HSE06 ΔSCF on r2SCAN+rVV10 geometries gives an Al atom (in CH3AlClO3; bonded to O and Cl, and to 3 O of the surface) of the adsorbed product of the step O-AlMeCl* + O3 → O-AlCl(OOOMe)* (earlier: AlMe2Cl monomer binds at O-H and loses Me as CH4) on hydroxylated α-Al2O3(0001), with 15.3 bridging OH per nm² (coverage 0.73 per nm²) (remark: not checked against measurements; the product may have lower forms) an Al 2p3/2 core-electron binding energy shift (ΔCEBE) relative to Al attached to 2 C and Cl in an isolated (CH3)2AlCl molecule of -2.03 eV.

HSE06 ΔSCF on r2SCAN+rVV10 geometries predicts that a surface Al atom (bonded to 3 N, and to C of the adsorbate; level with the adsorbate-free surface's top heavy atom; one of 2 alike) beside adsorbed HfCp(NMe2)3 (with a ligand detached from its metal) on bare AlN(10-10) (coverage 0.59 per nm²) (remark: its lab check passed, but had no case like this; partly dissociated, with a bond stretched by over 18%; at best metastable, as a reacted form is lower) has an Al 2p3/2 BE shift from the substrate signal of 0.17 eV.